DFT (PBEsol) run on S located at the Σ7 (321)[-111] symmetrical tilt grain boundary in body-centred cubic Mo, 1 solute atom per 0.93 nm² (remark: the same calculation in r2SCAN missed its lab check) finished: segregation energy from a substitutional site in bulk Mo (negative if bound) (most stable site) = -2.17 eV